{"compound": "(010)-oriented GaAgS₂ surface", "space_group": "Pna2₁, No. 33", "system": "top layer S, then AgGa", "method": "r2SCAN", "tensile surface stress averaged over directions [N/m]": 0.3}
{"compound": "In₂MgS₄", "space_group": "Fd3̄m, No. 227", "system": "point defect Sᵢ", "method": "r2SCAN with HSE06 band edges", "remark": "further charges may be stable", "unpaired electrons (charge +4)": 0.00, "unpaired electrons (charge +2)": 0.00, "unpaired electrons (charge +1)": 1, "unpaired electrons (charge 0)": 0.00}
{"compound": "Ba₂OSe", "space_group": "Pmn2₁, No. 31", "system": "point defect Cl_{O}", "method": "HSE06", "transition level above valence band (+1/0) [eV]": 2.88, "transition level below conduction band (+1/0) [eV]": 0.02}
{"compound": "orthorhombic TiCaO₃", "space_group": "Pnma, No. 62", "system": "point defect Ti_{Ca}", "method": "r2SCAN with HSE06 band edges", "remark": "further charges may be stable; By its imaginary polar vibration the perfect crystal would distort at 0 K, and these numbers are for the undistorted form", "unpaired electrons (charge +2)": 0.00, "unpaired electrons (charge +1)": 1}
{"compound": "SnSrSi₃O₉", "space_group": "P6̄c2, No. 188", "system": "point defect V_{Si}, in the growth limit that most favours this defect", "method": "r2SCAN with HSE06 band edges", "formation energy with Fermi level in mid gap [eV]": 6.24}
{"compound": "TaBiO₄", "space_group": "P1̄, No. 2", "system": "neutral point defect V_{Bi}, under Bi-rich conditions, 2i site with fractional coordinates 0.27, 0.12, 0.88", "method": "r2SCAN", "defect formation energy [eV]": 6.3}
{"compound": "Y₂O₂.₉₃₈Se₀.₀₆₂", "space_group": "Ia3̄, No. 206", "system": "configurationally random alloy", "method": "HSE06", "calculated band gap with spin-orbit coupling [eV]": 4.41}
{"compound": "ordered Hg₀.₁₂₅Cd₀.₈₇₅Te", "space_group": "F4̄3m, No. 216", "system": "point defect In_{Cd}, Wyckoff position 24g (0.0, 0.25, 0.25)", "method": "DD-RSH-CAM", "transition level above valence band (+1/0) [eV]": 1.64, "transition level below conduction band (+1/0) [eV]": 0.00}
{"compound": "PaRbS₃", "space_group": "Pm3̄m, No. 221", "system": "point defect F_{S}", "method": "r2SCAN+rVV10 with HSE06 band edges", "transition level above valence band (+1/0) [eV]": 1.51, "transition level below conduction band (+1/0) [eV]": 0.62}
{"compound": "MgFeSi2O6", "space_group": "C2/c", "system": "(110) surface, ending in O over Fe, from the bulk band edges", "method": "r2SCAN+U", "ionization potential [eV]": 5.8}
{"compound": "(332)-oriented Ba₃P₂ surface", "space_group": "Ia3̄, No. 206", "system": "top layer Ba, then Ba, a half-occupied layer of P, Ba₂P₂, Ba₃P₂ (out of Ba₅P₂) and Ba, from the bulk band edges", "method": "r2SCAN+rVV10", "ionization potential [eV]": 2.7}
{"compound": "(111)-oriented Cu₂La₂O₅ surface", "space_group": "Pbam, No. 55", "system": "top layer O (out of LaCuO), then La, Cu, O, O, LaCu (out of LaCuO) and O", "method": "r2SCAN", "empty surface states below conduction bottom [eV]": 0.20, "tensile surface stress averaged over directions [N/m]": 1.2}
{"compound": "(001)-oriented Bi₂Co₂NbSc surface", "space_group": "Pmn2₁, No. 31", "system": "top layer Co, then NbBi, from the bulk band edges", "method": "HSE06", "electron affinity [eV]": 2.9}
{"compound": "PtSm₂BaO₅", "space_group": "P4/mbm, No. 127", "system": "point defect N_{O}, Wyck. 8k, x/a = 0.36, y/b = 0.86, z/c = 0.26", "method": "DD-RSH-CAM", "remark": "4f levels left out", "transition level above valence band (+1/0) [eV]": 1.53, "transition level below conduction band (+1/0) [eV]": 3.33, "transition level above valence band (0/-1) [eV]": 2.13, "transition level below conduction band (0/-1) [eV]": 2.72}
{"compound": "(110)-oriented CoN surface", "space_group": "F4̄3m, No. 216", "system": "top layer a half-occupied layer of CoN, then CoN", "method": "r2SCAN", "tensile surface stress averaged over directions [N/m]": 2.0}
{"compound": "Sc₀.₇₅Y₀.₂₅VO₄", "space_group": "I4₁/amd, No. 141", "system": "configurationally random alloy", "method": "r2SCAN", "mixing energy [meV/atom]": 5.8, "interaction parameter [eV per shared site]": 0.186, "density [g/cm³]": 3.90, "volume above Vegard's law [%]": 0.1}
{"compound": "ordered Sr₀.₇₅Ca₀.₂₅O", "space_group": "Cmmm, No. 65", "system": "point defect Li_{Ca}", "method": "r2SCAN with HSE06 band edges", "unpaired electrons (charge +2)": 1, "unpaired electrons (charge +1)": 0.00, "unpaired electrons (charge 0)": 1, "unpaired electrons (charge -1)": 0.00}
{"compound": "(011̄1)-oriented Al₂ScF₉ surface", "space_group": "P3̄m1, No. 164", "system": "top layer a half-occupied layer of F, then F and ScAl₂F₆", "method": "r2SCAN", "surface energy [J/m²]": 0.9}
{"compound": "BaZrB₂O₆", "space_group": "R3̄, No. 148", "system": "point defect Al_{Zr}", "method": "r2SCAN with HSE06 band edges", "remark": "further charges may be stable", "transition level above valence band (0/-1) [eV]": 1.58, "transition level below conduction band (0/-1) [eV]": 4.47}
{"compound": "SnLi₂Cl₆", "space_group": "P3̄1m, No. 162", "method": "r2SCAN+rVV10", "exfoliation energy [meV/Å²]": 10.6, "exfoliation energy [meV/atom]": 40, "exfoliation energy from a better stacking [meV/Å²]": 11.2, "layer ionisation energy [eV]": 8.49}
{"compound": "ordered MoSe₀.₅S₁.₅", "space_group": "P3m1, No. 156", "system": "point defect S_{Mo}, 1a site, fractional coordinates 0, 0, 0, growth limit where the defect forms most readily", "method": "r2SCAN+rVV10 with HSE06 band edges", "remark": "further charges may be stable", "formation energy with Fermi level in mid gap [eV]": 4.25}
{"compound": "ULi₄O₅", "space_group": "I4/m, No. 87", "system": "point defect N_{O}, site multiplicity 2, Wyckoff letter b, coordinates 0, 0, 0.5", "method": "r2SCAN with HSE06 band edges", "zero phonon line (electron capture at charge 0) [eV]": 2.37, "relaxation energy (electron capture at charge 0) [eV]": 0.78, "mean phonon energy (electron capture at charge 0) [meV]": 66, "lower bound on the Huang Rhys factor (electron capture at charge 0)": 11.9, "classical barrier to nonradiative capture (electron capture at charge 0) [eV]": 0.81, "emission peak if radiative (electron capture at charge 0) [eV]": 1.59}
{"compound": "Cu2GaBSe4", "space_group": "I-4", "system": "(110) surface, ending in CuBSe2 over Se, from the bulk band edges", "method": "HSE06", "ionization potential [eV]": 5.7}
{"compound": "shandite SnInCo₃S₂", "system": "point defect V_{Co}", "method": "r2SCAN with HSE06 band edges", "remark": "further charges may be stable", "transition level above valence band (0/-1) [eV]": 0.40, "transition level below conduction band (0/-1) [eV]": 0.32, "transition level above valence band (-1/-2) [eV]": 0.53, "transition level below conduction band (-1/-2) [eV]": 0.19}
{"compound": "(110)-oriented tetragonal W₅Si₃ surface", "system": "top layer a half-occupied layer of Si, then 2 W", "method": "r2SCAN", "tensile surface stress averaged over directions [N/m]": 4.5}
{"compound": "(011)-oriented InAgSeS surface", "space_group": "I2₁2₁2₁, No. 24", "system": "top layer Ag, then Se, from the bulk band edges", "method": "r2SCAN+rVV10", "electron affinity [eV]": 5.0}
{"compound": "(001)-oriented Ba₇Ge₆ surface", "space_group": "Pnma, No. 62", "system": "top layer 6 Ba, then Ge, Ge and BaGe₂", "method": "r2SCAN", "tensile surface stress averaged over directions [N/m]": 0.7}
{"compound": "Sr3IrO6", "space_group": "R-3", "system": "Sr migration by the vacancy mechanism, charge: 2, path: the easiest", "method": "HSE06 on a learned potential's paths", "migration barrier [eV]": 1.16}
{"compound": "tetragonal SiS₂", "system": "point defect Co_{Si}, in the growth limit that most favours this defect", "method": "r2SCAN with HSE06 band edges", "formation energy with Fermi level at valence band top (charge +2) [eV]": 1.35, "formation energy with Fermi level at valence band top (charge +1) [eV]": 1.24, "formation energy with Fermi level at valence band top (charge 0) [eV]": 1.86, "formation energy with Fermi level at valence band top (charge -1) [eV]": 3.36, "formation energy with Fermi level at valence band top (charge -2) [eV]": 6.01, "formation energy with Fermi level at valence band top (charge -3) [eV]": 10.73}
{"compound": "(100)-oriented PbP₇ surface", "space_group": "P2₁/c, No. 14", "system": "top layer P, then P and Pb", "method": "r2SCAN", "work function [eV]": 4.7}
{"compound": "BeZn₃S₄", "space_group": "I4̄2m, No. 121", "system": "point defect Sᵢ", "method": "r2SCAN with HSE06 band edges", "emission width at 300 K (hole capture at charge -2) [eV]": 0.60}
{"compound": "C", "space_group": "Fd-3m", "system": "Al on C's site next to Be on C's site", "method": "r2SCAN", "transition level above valence band (+1/0) [eV]": 0.19, "transition level above valence band (0/-1) [eV]": 0.92}